Task: estimate the MACE-MPA-0 (machine-learned potential) result for Sb2InP3 in P-6m2.
Answer: mean atomic volume 27.6 A^3/atom

Q: What does DFT (PBE) give for AgAl3 in P4/mmm (biaxially strained by -1% in the (001) plane)?
A: The mean atomic volume is 16.5 A^3/atom.

Q: What does PET-MAD-S 1.6 (machine-learned potential) give for Li2CdSiSe4 in I-4?
A: The E_form is -0.97 eV/atom.

Task: estimate the HSE06@PBE result for BaLaAlO4 in I4mm (on the lattice of SrLaAlO4).
Answer: computed band gap E_g 4.32 eV

Task: estimate the DFT (PBE) result for ZrTaN2 in P-3m1.
Answer: mean atomic volume 11.7 A^3/atom

Q: What does DFT (PBE) give for GaAlPSb in R3m?
A: The E_form is -0.28 eV/atom.

Q: What does PET-MAD-S 1.6+D3(BJ) (machine-learned potential) give for CaIn2Se4 in I-4?
A: The mean atomic volume is 28.6 A^3/atom.

Task: estimate the DFT-LDA result for LiLaCdSb2 in Pmmm.
Answer: mean atomic volume 24.4 A^3/atom